Relaxed structures from a DFT study of these cases:
- an As dangling bond (backed by two Ga and one As) with added OH near the interface of Al2O3 on As-terminated GaAs(001)
- an As dangling bond (backed by two Ga and one As) near the interface of Al2O3 on As-terminated GaAs(001)

They can include metastable forms and reference structures, such as a clean host or a free molecule. Learned potentials proposed many of the starting structures, and made any amorphous part.

A periodic cell (Al56As56Ga48H4O79, charge -2), relaxed in r2SCAN:
243
Lattice="11.3358 0 0 0 11.3358 0 -0.0883 -0.3394 31.3893" pbc="T T T"
As 9.625 3.449 -0.002
As 3.684 3.487 0.279
As 1.074 6.466 0.277
As 7.492 7.253 0.276
As 0.867 0.379 0.402
As 10.275 10.044 0.541
As 6.677 0.511 0.575
H 0.017 5.423 0.581
As 4.884 10.142 0.719
Ga 8.469 5.232 1.348
Ga 11.144 2.445 1.583
Ga 5.495 2.502 1.645
Ga 2.703 5.22 1.679
Ga -0.004 8.051 1.776
Ga 5.877 8.154 1.831
Ga 2.79 10.976 1.866
Ga 8.464 10.99 2.057
As 7.053 3.902 2.992
As 4.22 6.713 3.038
As 1.288 3.809 3.129
As 9.801 6.639 3.083
As 4.152 1.135 3.248
As 1.424 9.457 3.225
As 9.911 1.133 3.29
As 7.123 9.502 3.431
Ga 5.631 5.285 4.46
Ga 11.249 5.273 4.521
Ga 2.716 2.506 4.629
Ga 8.412 2.552 4.569
Ga 2.847 8.043 4.595
Ga -0.011 10.946 4.602
Ga 5.599 11.002 4.628
Ga 8.526 8.012 4.681
As 7.039 1.091 6.015
As 4.208 3.921 5.981
As 9.848 3.911 6.029
As 7.013 6.648 6.028
As 1.374 6.656 5.988
As 4.199 9.538 6.024
As 9.923 9.518 6.035
As 1.371 1.03 6.055
Ga 5.612 2.5 7.411
Ga 11.267 2.46 7.425
Ga 2.798 5.296 7.435
Ga 0.005 8.106 7.423
Ga 5.632 8.13 7.421
Ga 8.471 10.969 7.404
Ga 8.442 5.288 7.465
Ga 2.796 10.954 7.459
As 9.886 6.724 8.848
As 7.055 9.555 8.842
As 9.868 1.044 8.864
As 4.224 1.068 8.851
As 1.368 3.87 8.852
As 7.024 3.877 8.879
As 4.207 6.734 8.861
As 1.383 9.523 8.871
Ga 2.798 2.47 10.276
Ga 8.449 2.463 10.285
Ga 5.633 5.333 10.275
Ga 11.284 5.294 10.264
Ga 2.801 8.136 10.303
Ga 8.477 8.141 10.267
Ga 11.285 10.935 10.266
Ga 5.66 11.003 10.264
As 1.377 1.018 11.66
As 7.077 1.051 11.739
As 4.217 3.929 11.686
As 9.828 3.926 11.696
As 1.371 6.691 11.702
As 7.072 6.728 11.71
As 9.858 9.546 11.722
As 4.232 9.593 11.674
Ga 11.241 2.434 13
Ga 5.68 2.559 13.088
Ga 11.253 8.075 13.104
Ga 5.68 8.21 13.068
Ga 2.825 10.993 13.12
Ga 2.794 5.303 13.152
Ga 8.439 5.324 13.222
Ga 8.485 10.967 13.207
As 1.342 3.764 14.423
As 9.944 1.083 14.54
As 4.25 1.18 14.462
As 4.287 6.809 14.492
As 1.376 9.487 14.453
As 7.028 9.534 14.617
As 7.026 3.893 14.669
As 9.889 6.724 14.66
Ga 11.216 5.037 15.902
Ga 2.834 8.183 15.917
Ga 0.11 10.969 15.906
Ga 5.656 11.142 15.898
Ga 2.789 2.489 15.968
Ga 5.488 5.316 16.03
Ga 8.521 2.436 16.072
Ga 8.529 8.222 16.139
As 1.915 6.069 16.998
As 9.591 10.128 17.165
As 3.708 10.205 17.167
As 1.855 0.618 17.384
As 3.69 4.337 17.425
As 7.027 1.043 17.529
As 10.108 3.603 17.5
As 7.043 6.692 17.538
H 5.929 2.133 17.672
H 1.45 6.314 18.416
Al 8.697 5.213 18.634
Al 10.03 9.848 19.453
Al 4.24 10.277 19.532
O 9.722 6.121 19.74
Al 6.383 7.411 19.766
O 10.888 8.332 19.993
O 5.055 8.743 20.039
O 5.315 0.305 20.116
O 8.401 10.147 20.134
O 8.181 4.338 20.181
O 2.574 10.321 20.197
O 2.72 1.99 20.296
O 2.229 7.494 20.251
Al 7.266 0.121 20.368
O 5.469 3.264 20.443
Al 1.183 9.079 20.421
O 0.075 10.658 20.408
Al 1.474 0.575 20.477
O 5.112 6.274 20.478
O 8.241 1.608 20.591
Al 4.439 1.808 20.613
O 0.251 1.969 20.646
O 0.344 4.639 20.653
O 2.837 4.688 20.832
Al 1.54 5.918 20.83
Al 3.929 7.573 20.753
O 7.726 7.761 20.843
Al 7.234 3.077 20.856
Al 1.524 3.275 20.991
Al 9.877 4.775 20.989
Al 9.581 7.431 20.973
Al 4.587 4.713 21.173
Al 9.975 1.667 21.331
Al 7.85 9.223 21.965
O 9.68 3.277 22.101
O 9.716 6.071 22.231
O 9.598 8.908 22.175
O 1.064 9.055 22.192
O 7.197 10.924 22.159
O 1.782 0.632 22.326
O 4.41 1.718 22.379
Al 10.932 10.106 22.45
O 10.146 0.385 22.504
O 1.306 6.375 22.536
O 3.748 7.736 22.484
O 6.998 2.917 22.624
O 1.476 3.457 22.921
O 4.858 4.563 22.88
O 4.166 10.264 22.944
Al 3.42 0.406 23.066
Al 2.052 7.91 23.08
O 6.659 8.545 23.236
Al 4.919 8.821 23.341
Al 5.442 2.633 23.499
Al 8.556 3.09 23.467
Al 1.353 1.813 23.625
Al 7.501 0.242 23.796
Al 1.288 5.077 23.758
Al 9.509 5.968 23.983
O 8.643 1.555 24.232
O 11.214 10.323 24.224
O 6.017 0.973 24.425
O 8.445 4.541 24.39
O 2.769 1.167 24.525
O 8.736 7.448 24.495
Al 10.045 0.399 24.558
O -0.041 1.79 24.629
Al 4.611 5.109 24.627
O 2.76 5.651 24.588
O 8.642 10.422 24.561
O 11.084 5.38 24.682
O 2.032 8.485 24.719
Al 6.734 7.728 24.947
O 4.917 3.359 24.979
O 4.896 8.276 25.007
O 6.28 5.985 25.056
Al 9.112 8.923 25.426
Al 0.751 9.516 25.487
Al 7.492 4.952 25.907
Al 3.454 9.069 25.883
O 4.302 10.637 26
Al 5.632 0.443 26.092
Al 2.879 0.585 26.217
O 7.586 8.617 26.342
O 10.703 8.777 26.344
Al -0.074 1.935 26.437
Al 2.727 6.086 26.39
O 1.972 10.364 26.369
O 10.27 0.457 26.455
O 4.153 5.109 26.494
Al 10.793 5.122 26.563
O 8.99 5.648 26.596
O 1.668 1.851 26.826
Al 4.703 3.446 26.767
O 4.424 1.574 26.875
O 10.544 3.431 26.918
O 6.527 3.87 26.98
O 1.16 5.581 26.951
O 3.123 7.725 27.011
O 6.993 0.274 27.085
Al 7.928 8.511 28.108
Al 10.254 0.113 28.215
Al 10.899 8.664 28.267
O 3.706 3.234 28.409
Al 8.878 5.953 28.407
O 7.222 6.819 28.355
O 9.289 9.925 28.42
O 11.084 1.696 28.628
Al 1.587 2.312 28.57
O 10.595 5.369 28.552
O 9.474 7.625 28.569
O 0.314 10.328 28.649
O 0.984 7.62 28.735
Al 6.766 0.396 28.79
Al 4.342 1.527 28.816
Al 6.784 3.735 28.763
Al 2.882 7.751 28.809
O 8.434 4.247 28.922
Al 1.021 5.722 28.88
O 5.043 -0.114 29.047
Al 10.456 3.552 28.959
O 2.601 0.949 29.117
O 6.12 2.116 29.078
O 2.856 5.917 29.118
O 1.016 3.837 29.169
O 4.752 7.821 29.324
O 7.012 9.607 29.306
O 5.579 4.93 29.414
O 2.958 9.479 29.388
O 8.588 0.623 29.462
Al 6.048 6.641 29.642
Al 1.761 10.754 29.56
Al 3.851 4.521 29.652
Al 4.804 9.583 29.715
H 8.692 1.368 30.145
Al 8.532 10.174 30.133

A periodic cell (Al56As56Ga48H4O79, charge -1, net moment 1 μB), relaxed in r2SCAN:
243
Lattice="11.3358 0 0 0 11.3358 0 -0.0883 -0.3394 31.3893" pbc="T T T"
As 9.625 3.408 0.016
As 3.591 3.532 0.266
As 1.067 6.5 0.281
As 0.845 0.332 0.379
As 7.495 7.221 0.372
H 0.001 5.44 0.502
As 10.248 9.997 0.531
As 4.805 10.073 0.753
As 6.382 0.488 1.283
Ga 8.491 5.182 1.403
Ga 11.127 2.417 1.615
Ga 2.634 5.231 1.714
Ga 5.277 2.633 1.781
Ga 11.279 8.044 1.792
Ga 5.827 8.1 1.899
Ga 2.699 10.922 1.895
Ga 8.503 10.85 2.147
As 7.005 3.894 3.036
As 9.785 6.603 3.121
As 4.169 6.674 3.088
As 1.248 3.787 3.164
As 4.022 1.102 3.325
As 9.884 1.097 3.319
As 1.364 9.416 3.271
As 7.082 9.422 3.512
Ga 5.587 5.263 4.522
Ga 8.362 2.508 4.597
Ga 11.217 5.241 4.567
Ga 2.803 8.017 4.639
Ga 2.615 2.479 4.714
Ga 8.495 7.934 4.744
Ga 11.282 10.909 4.654
Ga 5.551 10.978 4.662
As 6.997 1.055 6.043
As 4.16 3.88 6.018
As 1.338 6.624 6.026
As 1.299 0.992 6.125
As 9.802 3.873 6.053
As 6.968 6.603 6.089
As 4.157 9.509 6.059
As 9.877 9.476 6.071
Ga 5.571 2.466 7.445
Ga 8.428 10.931 7.438
Ga 11.205 2.431 7.478
Ga 8.405 5.242 7.509
Ga 2.761 5.264 7.474
Ga 5.591 8.104 7.462
Ga 11.303 8.073 7.459
Ga 2.756 10.922 7.502
As 4.188 1.036 8.881
As 9.817 1.008 8.903
As 1.328 3.839 8.882
As 6.985 3.837 8.913
As 4.17 6.703 8.892
As 9.849 6.69 8.876
As 1.345 9.489 8.904
As 7.016 9.524 8.877
Ga 2.764 2.441 10.303
Ga 8.409 2.431 10.321
Ga 5.601 5.304 10.302
Ga 11.251 5.268 10.292
Ga 2.767 8.106 10.332
Ga 8.443 8.109 10.295
Ga 11.251 10.906 10.295
Ga 5.625 10.974 10.294
As 1.348 0.988 11.683
As 4.185 3.9 11.707
As 9.796 3.899 11.718
As 1.341 6.662 11.726
As 7.041 6.697 11.735
As 9.827 9.516 11.745
As 4.199 9.564 11.698
As 7.04 1.021 11.768
Ga 11.217 2.413 13.014
Ga 5.65 2.535 13.109
Ga 11.229 8.05 13.122
Ga 5.651 8.183 13.085
Ga 2.799 10.968 13.143
Ga 2.767 5.277 13.169
Ga 8.414 5.296 13.242
Ga 8.458 10.943 13.223
As 1.323 3.736 14.439
As 9.922 1.062 14.548
As 4.226 1.157 14.485
As 4.257 6.782 14.509
As 1.352 9.46 14.472
As 7.005 9.508 14.625
As 7.003 3.863 14.688
As 9.873 6.695 14.672
Ga 11.203 5.01 15.912
Ga 2.808 8.156 15.935
Ga 0.086 10.95 15.909
Ga 5.639 11.114 15.907
Ga 2.771 2.47 15.987
Ga 5.463 5.289 16.033
Ga 8.509 2.413 16.083
Ga 8.514 8.199 16.129
As 1.895 6.04 17.021
As 9.556 10.12 17.151
As 3.69 10.183 17.168
As 1.832 0.593 17.398
As 3.675 4.315 17.44
As 7.024 1.008 17.541
As 10.097 3.576 17.51
As 7.033 6.679 17.513
H 5.927 2.096 17.709
H 1.407 6.264 18.439
Al 8.703 5.227 18.598
Al 10.059 9.861 19.419
Al 4.272 10.288 19.512
O 9.753 6.141 19.681
Al 6.422 7.423 19.734
O 10.934 8.351 19.956
O 5.101 8.763 20.025
O 5.337 0.319 20.099
O 8.435 10.165 20.13
O 2.758 2.024 20.241
O 8.203 4.375 20.166
O 2.273 7.528 20.215
O 2.606 10.343 20.174
Al 7.293 0.152 20.315
Al 1.508 0.602 20.393
O 5.506 3.284 20.417
Al 1.226 9.102 20.385
O 0.094 10.679 20.393
O 5.155 6.291 20.455
O 8.275 1.635 20.561
Al 4.471 1.831 20.569
O 0.289 1.997 20.597
O 0.382 4.668 20.602
Al 3.971 7.587 20.717
Al 7.267 3.102 20.828
O 2.874 4.723 20.78
Al 1.577 5.95 20.768
O 7.774 7.777 20.798
Al 1.568 3.308 20.916
Al 9.915 4.792 20.923
Al 9.623 7.449 20.916
Al 4.62 4.732 21.136
Al 10.014 1.694 21.28
Al 7.903 9.264 21.884
O 9.725 3.303 22.059
O 9.642 8.93 22.141
O 7.242 10.954 22.136
O 9.771 6.09 22.17
O 1.105 9.082 22.158
O 1.819 0.656 22.256
O 4.435 1.74 22.338
Al 10.974 10.143 22.382
O 10.179 0.424 22.476
O 1.353 6.404 22.489
O 3.79 7.749 22.45
O 7.04 2.951 22.601
O 4.876 4.58 22.848
O 1.544 3.499 22.85
O 4.2 10.279 22.897
Al 3.447 0.417 23.003
Al 2.095 7.941 23.033
O 6.708 8.557 23.178
Al 4.965 8.843 23.279
Al 8.607 3.106 23.422
Al 1.409 1.855 23.528
Al 5.481 2.633 23.459
Al 1.344 5.101 23.692
Al 7.554 0.26 23.774
Al 9.571 5.988 23.903
O 8.688 1.584 24.219
O 11.266 10.365 24.167
O 6.052 0.991 24.369
O 8.525 4.56 24.362
Al 10.119 0.453 24.495
O 2.786 1.173 24.468
O 0.005 1.908 24.518
O 8.794 7.447 24.462
Al 4.63 5.105 24.585
O 11.137 5.418 24.641
O 2.789 5.661 24.574
O 8.702 10.45 24.567
O 2.073 8.511 24.685
Al 6.76 7.718 24.844
O 4.962 3.365 24.945
O 4.943 8.285 24.949
O 6.315 5.982 25.012
Al 9.14 8.932 25.382
Al 0.797 9.565 25.424
Al 7.533 4.95 25.834
Al 3.498 9.068 25.831
O 4.301 10.651 25.916
Al 5.643 0.437 26.018
Al 2.906 0.605 26.164
Al 0.055 2.071 26.302
O 7.596 8.551 26.288
O 10.749 8.802 26.322
O 10.485 0.541 26.367
Al 2.762 6.094 26.371
O 1.981 10.393 26.364
O 4.175 5.094 26.477
Al 10.855 5.179 26.492
O 9.024 5.676 26.6
Al 4.744 3.436 26.729
O 4.465 1.575 26.831
O 1.764 1.948 26.765
O 10.642 3.508 26.918
O 6.578 3.896 26.941
O 6.984 0.194 26.987
O 1.175 5.657 26.956
O 3.194 7.732 26.981
Al 7.76 8.402 28.026
Al 10.506 0.289 28.117
Al 11.106 8.688 28.182
O 3.732 3.201 28.415
Al 8.872 5.703 28.388
Al 1.768 2.407 28.53
O 7.429 6.724 28.489
O 10.587 5.536 28.632
O 0.326 10.336 28.611
O 8.961 -0.121 28.674
Al 6.979 0.288 28.73
O -0.075 1.788 28.654
Al 6.833 3.649 28.714
O 1.072 7.642 28.719
O 9.412 8.571 28.692
Al 4.459 1.446 28.757
Al 3.013 7.745 28.789
O 8.519 4.056 28.855
Al 1.077 5.77 28.912
O 5.167 -0.16 29.027
O 2.678 0.927 29.044
O 6.206 2.053 28.984
Al 10.566 3.532 29.017
O 1.074 3.922 29.129
O 2.929 5.927 29.099
O 7.016 9.463 29.21
O 4.868 7.78 29.306
O 5.662 4.884 29.389
O 3.048 9.465 29.368
Al 1.837 10.749 29.544
Al 3.913 4.515 29.646
Al 4.946 9.564 29.701
Al 6.127 6.579 29.75
Al 8.656 10.005 29.957
O 7.571 0.143 30.528
H 8.079 0.932 30.819

A periodic cell (Al56As56Ga48H4O79, charge -1, net moment 1 μB), relaxed in r2SCAN:
243
Lattice="11.3358 0 0 0 11.3358 0 -0.0883 -0.3394 31.3893" pbc="T T T"
As 9.63 3.361 0.005
As 3.617 3.54 0.241
As 1.049 6.502 0.261
As 7.497 7.165 0.346
As 1.067 0.437 0.396
H 11.328 5.442 0.507
As 10.141 10.014 0.546
As 4.885 10.06 0.717
As 6.499 0.525 1.052
Ga 8.512 5.15 1.389
Ga 11.214 2.376 1.551
Ga 5.344 2.68 1.721
Ga 2.651 5.248 1.688
Ga 11.241 8.093 1.73
Ga 5.882 8.084 1.884
Ga 2.821 10.997 1.861
Ga 8.516 10.818 2.177
As 7.055 3.886 3.034
As 1.293 3.776 3.13
As 9.824 6.598 3.094
As 4.196 6.682 3.064
As 1.423 9.441 3.183
As 4.189 1.098 3.296
As 9.928 1.095 3.285
As 7.086 9.416 3.523
Ga 11.26 5.234 4.54
Ga 5.624 5.272 4.5
Ga 8.425 2.492 4.59
Ga 2.813 8.035 4.596
Ga 0.01 10.91 4.6
Ga 2.719 2.485 4.657
Ga 8.548 7.938 4.724
Ga 5.606 10.96 4.717
As 4.213 3.889 6.005
As 9.847 3.876 6.038
As 1.375 6.626 5.999
As 9.936 9.485 6.04
As 1.372 0.999 6.066
As 7.06 1.054 6.054
As 7.011 6.609 6.066
As 4.172 9.498 6.054
Ga 11.267 2.427 7.439
Ga 5.616 2.466 7.438
Ga 0.004 8.072 7.438
Ga 5.626 8.1 7.447
Ga 8.489 10.924 7.433
Ga 8.443 5.242 7.492
Ga 2.797 5.269 7.453
Ga 2.786 10.926 7.487
As 4.223 1.036 8.867
As 9.877 1.01 8.883
As 1.367 3.838 8.863
As 7.024 3.84 8.903
As 4.206 6.7 8.88
As 9.884 6.692 8.86
As 1.377 9.49 8.889
As 7.056 9.521 8.86
Ga 2.797 2.44 10.29
Ga 8.453 2.428 10.301
Ga 5.633 5.301 10.294
Ga 11.283 5.264 10.274
Ga 2.799 8.105 10.316
Ga 8.474 8.104 10.284
Ga 11.287 10.902 10.288
Ga 5.659 10.971 10.278
As 1.379 0.988 11.675
As 7.074 1.02 11.749
As 4.214 3.898 11.7
As 9.828 3.898 11.706
As 1.368 6.661 11.71
As 7.07 6.694 11.728
As 9.853 9.515 11.735
As 4.229 9.564 11.685
Ga 11.243 2.409 13.006
Ga 5.679 2.528 13.097
Ga 11.251 8.045 13.11
Ga 5.674 8.18 13.076
Ga 2.826 10.964 13.134
Ga 2.788 5.274 13.158
Ga 8.44 5.291 13.234
Ga 8.48 10.94 13.212
As 1.341 3.736 14.433
As 9.94 1.06 14.541
As 4.251 1.153 14.477
As 4.276 6.78 14.498
As 1.37 9.458 14.46
As 7.022 9.508 14.617
As 7.024 3.859 14.68
As 9.893 6.694 14.667
Ga 11.217 5.007 15.909
Ga 2.823 8.151 15.924
Ga 0.103 10.948 15.9
Ga 5.651 11.107 15.906
Ga 2.79 2.465 15.976
Ga 5.478 5.284 16.023
Ga 8.525 2.409 16.081
Ga 8.526 8.197 16.123
As 1.912 6.035 17.015
As 9.57 10.12 17.144
As 3.693 10.18 17.163
As 1.843 0.595 17.389
As 3.693 4.309 17.433
As 7.031 1.006 17.542
As 10.102 3.58 17.512
As 7.03 6.682 17.508
H 5.934 2.095 17.706
H 1.432 6.263 18.435
Al 8.691 5.222 18.597
Al 10.037 9.861 19.419
Al 4.243 10.287 19.511
O 9.733 6.135 19.687
Al 6.393 7.418 19.726
O 10.903 8.35 19.963
O 5.072 8.76 20.026
O 5.308 0.317 20.096
O 8.409 10.163 20.125
O 8.179 4.367 20.164
O 2.239 7.523 20.225
O 2.577 10.34 20.184
Al 7.268 0.153 20.298
O 2.726 2.014 20.263
Al 1.478 0.597 20.42
O 5.477 3.277 20.422
O 5.123 6.287 20.447
Al 1.194 9.1 20.395
O 0.066 10.678 20.402
O 8.249 1.633 20.565
Al 4.442 1.824 20.579
O 0.258 1.99 20.609
O 0.353 4.659 20.619
Al 3.941 7.584 20.715
Al 7.24 3.098 20.829
O 2.842 4.713 20.794
Al 1.546 5.942 20.779
O 7.745 7.773 20.791
Al 1.534 3.298 20.94
Al 9.886 4.786 20.93
Al 9.593 7.446 20.918
Al 4.59 4.729 21.134
Al 9.983 1.688 21.291
Al 7.87 9.263 21.873
O 9.694 3.298 22.068
O 9.606 8.927 22.145
O 7.207 10.952 22.126
O 9.738 6.087 22.174
O 1.068 9.081 22.17
O 1.778 0.653 22.284
O 4.407 1.731 22.349
O 3.76 7.749 22.448
Al 10.935 10.141 22.396
O 10.143 0.421 22.49
O 1.322 6.399 22.498
O 7.009 2.942 22.605
O 4.849 4.585 22.846
O 1.495 3.484 22.88
O 4.16 10.28 22.921
Al 3.41 0.419 23.022
Al 2.066 7.938 23.036
O 6.676 8.555 23.167
Al 4.934 8.842 23.275
Al 8.575 3.1 23.428
Al 5.453 2.624 23.466
Al 1.363 1.842 23.574
Al 1.309 5.097 23.704
Al 7.518 0.257 23.763
Al 9.541 5.984 23.905
O 8.647 1.58 24.228
O 11.21 10.352 24.189
O 6.025 0.979 24.388
O 8.495 4.557 24.362
Al 10.065 0.443 24.532
O 2.759 1.166 24.492
O 8.761 7.444 24.459
O -0.036 1.862 24.579
Al 4.599 5.108 24.579
O 11.104 5.418 24.649
O 2.757 5.661 24.578
O 8.656 10.448 24.57
O 2.049 8.517 24.685
Al 6.733 7.717 24.832
O 4.927 3.367 24.94
O 4.917 8.29 24.947
O 6.286 5.983 25.007
Al 9.116 8.928 25.371
Al 0.77 9.558 25.428
Al 7.503 4.951 25.829
Al 3.475 9.068 25.829
Al 5.631 0.424 26.044
O 4.273 10.648 25.965
Al 2.874 0.608 26.196
O 7.561 8.561 26.271
O 10.721 8.793 26.326
O 10.367 0.527 26.438
Al -0.012 2.041 26.373
Al 2.732 6.09 26.377
O 1.937 10.398 26.375
O 4.154 5.101 26.473
Al 10.822 5.182 26.5
O 8.986 5.684 26.6
Al 4.719 3.442 26.72
O 4.46 1.582 26.835
O 1.723 1.965 26.757
O 10.591 3.516 26.932
O 6.556 3.886 26.929
O 6.968 0.158 27.028
O 1.144 5.659 26.962
O 3.16 7.734 26.974
Al 7.702 8.438 28.006
Al 10.398 0.304 28.204
Al 11.083 8.715 28.177
O 3.703 3.216 28.402
Al 8.833 5.715 28.386
Al 1.75 2.426 28.515
O 7.408 6.764 28.49
O 11.224 1.799 28.632
O 10.55 5.558 28.631
Al 6.808 3.649 28.704
O 1.038 7.659 28.713
O 9.367 8.65 28.657
O 0.256 10.364 28.658
Al 6.936 0.267 28.771
Al 4.432 1.465 28.752
Al 2.972 7.755 28.776
O 8.863 -0.011 28.926
O 8.483 4.073 28.863
Al 1.041 5.781 28.924
O 2.662 0.93 28.963
O 6.19 2.051 28.994
Al 10.531 3.543 29.019
O 5.131 -0.142 29.061
O 1.041 3.929 29.126
O 2.9 5.94 29.085
O 6.995 9.52 29.213
O 5.637 4.897 29.345
O 4.845 7.795 29.281
O 3.008 9.475 29.357
Al 3.895 4.536 29.628
Al 1.813 10.789 29.553
Al 6.096 6.583 29.744
Al 4.875 9.569 29.686
Al 8.653 9.876 29.999
O 7.379 0.249 30.75
H 8.018 1.005 30.908

A periodic cell (Al56As56Ga48H4O79, charge -1, net moment 1 μB), relaxed in r2SCAN:
243
Lattice="11.3358 0 0 0 11.3358 0 -0.0883 -0.3394 31.3893" pbc="T T T"
As 9.934 3.817 0.188
As 3.665 3.499 0.288
As 1.058 6.457 0.281
As 7.488 7.3 0.304
As 0.852 0.401 0.412
H 11.296 5.336 0.486
As 6.661 0.533 0.583
As 10.269 10.057 0.562
As 4.872 10.167 0.727
Ga 8.425 5.369 1.531
Ga 11.229 2.437 1.727
Ga 5.465 2.509 1.663
Ga 2.7 5.228 1.692
Ga 11.323 8.051 1.786
Ga 5.86 8.187 1.855
Ga 2.78 10.996 1.885
Ga 8.438 10.997 2.066
As 7.025 3.908 3.023
As 4.206 6.734 3.049
As 1.327 3.843 3.205
As 9.815 6.694 3.169
As 1.419 9.463 3.229
As 4.143 1.147 3.276
As 9.88 1.138 3.315
As 7.111 9.522 3.457
Ga 5.614 5.314 4.489
Ga 8.402 2.576 4.607
Ga 11.251 5.287 4.585
Ga 2.842 8.061 4.617
Ga -0.012 10.953 4.62
Ga 2.737 2.515 4.69
Ga 8.513 8.06 4.742
Ga 5.592 11.02 4.659
As 7.033 1.107 6.04
As 4.218 3.942 6.018
As 1.378 6.68 6.018
As 4.192 9.552 6.044
As 1.363 1.04 6.075
As 9.841 3.922 6.061
As 7.004 6.665 6.051
As 9.923 9.551 6.07
Ga 5.614 2.516 7.447
Ga 5.622 8.144 7.449
Ga 8.466 10.993 7.44
Ga 11.264 2.467 7.456
Ga 2.796 5.312 7.469
Ga 8.432 5.304 7.495
Ga 0.001 8.124 7.454
Ga 2.789 10.964 7.485
As 4.219 1.079 8.866
As 9.865 1.059 8.892
As 1.365 3.88 8.869
As 7.024 3.89 8.906
As 4.204 6.748 8.886
As 9.881 6.738 8.865
As 1.381 9.535 8.895
As 7.05 9.568 8.859
Ga 2.795 2.479 10.297
Ga 8.447 2.477 10.314
Ga 5.629 5.344 10.3
Ga 11.279 5.304 10.283
Ga 2.796 8.146 10.329
Ga 8.47 8.151 10.287
Ga 11.282 10.945 10.291
Ga 5.654 11.013 10.284
As 1.376 1.027 11.675
As 4.214 3.936 11.7
As 9.827 3.938 11.714
As 1.368 6.697 11.716
As 7.07 6.737 11.726
As 4.229 9.603 11.69
As 9.853 9.553 11.736
As 7.072 1.058 11.753
Ga 11.24 2.442 13.014
Ga 5.676 2.565 13.103
Ga 11.249 8.08 13.117
Ga 5.675 8.217 13.082
Ga 2.822 11.001 13.138
Ga 2.79 5.308 13.166
Ga 8.435 5.331 13.239
Ga 8.48 10.972 13.219
As 1.343 3.766 14.434
As 9.942 1.086 14.545
As 4.247 1.187 14.476
As 4.283 6.812 14.501
As 1.372 9.49 14.46
As 7.026 9.537 14.625
As 7.023 3.894 14.68
As 9.889 6.728 14.67
Ga 11.216 5.037 15.907
Ga 2.828 8.184 15.924
Ga 0.106 10.971 15.911
Ga 5.655 11.143 15.905
Ga 2.787 2.492 15.985
Ga 5.483 5.317 16.035
Ga 8.521 2.434 16.079
Ga 8.529 8.224 16.143
As 1.909 6.072 17.004
As 9.584 10.136 17.164
As 3.706 10.204 17.164
As 1.851 0.614 17.393
As 3.686 4.344 17.434
As 7.029 1.038 17.536
As 10.116 3.593 17.5
As 7.047 6.688 17.529
H 5.933 2.128 17.688
H 1.432 6.314 18.419
Al 8.701 5.207 18.619
Al 10.041 9.838 19.443
Al 4.251 10.264 19.522
O 9.732 6.114 19.72
Al 6.396 7.401 19.756
O 10.903 8.324 19.979
O 5.069 8.734 20.033
O 5.323 0.291 20.109
O 8.412 10.134 20.132
O 8.189 4.332 20.168
O 2.245 7.488 20.241
O 2.585 10.312 20.187
Al 7.274 0.113 20.349
O 2.733 1.984 20.281
O 5.48 3.252 20.431
Al 1.199 9.068 20.408
O 0.082 10.648 20.41
Al 1.488 0.565 20.453
O 5.128 6.262 20.471
O 8.253 1.598 20.58
Al 4.45 1.796 20.601
O 0.265 1.958 20.634
O 0.356 4.632 20.631
Al 3.945 7.56 20.742
Al 7.245 3.067 20.838
O 2.848 4.683 20.817
Al 1.551 5.911 20.806
O 7.739 7.749 20.832
Al 1.537 3.27 20.962
Al 9.889 4.764 20.963
Al 9.593 7.422 20.953
Al 4.598 4.701 21.156
Al 9.987 1.657 21.313
Al 7.865 9.219 21.942
O 9.694 3.268 22.085
O 7.203 10.916 22.147
O 9.732 6.06 22.208
O 9.612 8.896 22.163
O 1.082 9.046 22.18
O 1.8 0.618 22.306
O 4.42 1.706 22.369
Al 10.948 10.096 22.421
O 10.154 0.376 22.494
O 1.319 6.368 22.516
O 3.766 7.721 22.474
O 7.01 2.91 22.609
O 1.492 3.453 22.897
O 4.864 4.54 22.868
O 4.166 10.248 22.962
Al 3.432 0.396 23.056
Al 2.069 7.901 23.061
O 6.676 8.536 23.227
Al 4.935 8.806 23.33
Al 8.568 3.079 23.445
Al 5.451 2.633 23.48
Al 1.37 1.808 23.584
Al 1.305 5.069 23.729
Al 7.505 0.233 23.781
Al 9.522 5.959 23.95
O 8.651 1.547 24.219
O 11.222 10.308 24.204
O 6.024 0.964 24.415
O 8.467 4.529 24.375
Al 10.053 0.384 24.512
O 2.77 1.165 24.515
O 8.752 7.43 24.489
O -0.032 1.788 24.579
Al 4.624 5.097 24.609
O 2.774 5.635 24.571
O 8.65 10.414 24.553
O 11.098 5.376 24.663
O 2.043 8.458 24.71
Al 6.748 7.716 24.929
O 4.949 3.352 24.975
O 6.293 5.972 25.039
O 4.91 8.261 24.999
Al 9.124 8.913 25.407
Al 0.764 9.499 25.461
Al 7.503 4.938 25.879
Al 3.467 9.055 25.868
O 4.307 10.626 25.996
Al 5.637 0.432 26.076
Al 2.884 0.567 26.2
O 7.603 8.596 26.335
O 10.716 8.77 26.334
O 10.295 0.464 26.431
Al -0.056 1.936 26.358
Al 2.742 6.083 26.361
O 1.977 10.348 26.351
O 4.166 5.103 26.483
Al 10.81 5.129 26.522
O 8.995 5.624 26.595
O 1.653 1.818 26.84
Al 4.72 3.442 26.759
O 4.426 1.564 26.866
O 10.575 3.426 26.889
O 1.177 5.573 26.935
O 6.549 3.87 26.981
O 3.137 7.714 27.008
O 6.991 0.248 27.079
Al 7.938 8.497 28.094
Al 10.288 0.102 28.179
Al 10.92 8.653 28.247
O 3.759 3.235 28.409
Al 8.895 5.941 28.395
O 7.245 6.798 28.379
O 9.316 9.929 28.41
O 10.607 5.366 28.525
Al 1.54 2.271 28.583
O 9.488 7.622 28.561
O 0.338 10.325 28.64
O 11.034 1.7 28.674
O 0.995 7.601 28.728
Al 6.756 0.346 28.781
Al 4.35 1.52 28.797
Al 10.444 3.546 28.845
Al 6.809 3.708 28.751
Al 1.038 5.703 28.849
Al 2.891 7.731 28.804
O 8.495 4.17 28.922
O 5.031 -0.134 29.044
O 2.601 0.949 29.133
O 6.146 2.087 29.077
O 0.999 3.82 29.148
O 2.866 5.899 29.131
O 4.765 7.811 29.335
O 7.04 9.612 29.297
O 5.623 4.912 29.438
O 2.951 9.457 29.406
O 8.579 0.605 29.467
Al 1.772 10.746 29.571
Al 3.883 4.511 29.653
Al 6.063 6.631 29.662
Al 4.782 9.572 29.726
H 8.649 1.335 30.11
Al 8.572 10.143 30.116
